compound; symmetry; system; theory; computed band gap [eV]; experiment
ordered Mg0.5Zn0.5Se; P3m1; -; GGA-PBE; 1.56; -
WSe3; P6/mmm; -; r2SCAN meta-GGA; 0.00; -
SrFeNO2; P4/mmm; at 5 GPa; GGA-PBEsol; 0.00; -
Cd2HfO6Sn; R3; at the lattice parameters of Zn2HfSnO6; HSE06+D3(BJ); 3.98; -
cubic O3SrTi; -; +2% biaxial (111) strain at constant perpendicular cell length; HSE06 hybrid DFT; 3.01; unstrained O3SrTi (perovskite, Pm-3m): band gap = 3.3 eV
Ag2CuIn3Sn2; Pm; -; GGA-PBE; 0.00; -
NbO8Si2Zr; I-4m2; under uniaxial strain of +3.6% in the [001] direction; GGA-PBEsol; 0.00; -
La4O12Zr3; R-3; at the lattice parameters of La4Ti3O12; HSE06 hybrid DFT; 5.51; -
AuScSi; P-6m2; -1.5% biaxial (0001) strain at constant perpendicular cell length; GGA-PBEsol; 0.00; -
ordered AlAs0.5Sb0.5; R3m; (0001)-plane biaxial strain: -1.5%; DFT-LDA; 0.50; -
MoS3SeW; P3m1; (0001)-plane biaxial strain: +1.5%; HSEsol; 1.22; -
stannite-type CdCu2Se4Sn; -; under uniaxial strain of +3% in the [110] direction; GGA-PBEsol; 0.00; unstrained CdCu2Se4Sn (tetragonal, I-42m): band gap = 0.96 eV
Cd4S2SeTe; P4mm; -; HSEsol; 0.00; -
Ag3Co3Sn2; R3m; moments aligned ferromagnetically; GGA-PBEsol; 0.00; -
Ca3O4Zn; R-3m; -; DFT-LDA; 3.40; -
rock-salt MgS; Fm-3m; -; B3LYP; 4.26; -